DFT-r2SCAN predicts that AlAs (space group F$\bar{4}$3m) ([100] tensile test at a constant confining pressure of 4 GPa, other stresses relaxed, stress and strain measured from the hydrostatically compressed state) has an Al-As bond length (most elongated bond of this type) under a tensile strain of 12.5% of 2.468 Å, an Al-As bond length (most elongated bond of this type) under a tensile strain of 15% of 2.482 Å, an Al-As bond length (most elongated bond of this type) under a tensile strain of 17.5% of 2.498 Å, an Al-As bond length (most elongated bond of this type) under a tensile strain of 20% of 2.515 Å, an Al-As bond length (most elongated bond of this type) under a tensile strain of 22.5% of 2.534 Å and an Al-As bond length (most elongated bond of this type) under a tensile strain of 25% of 2.553 Å.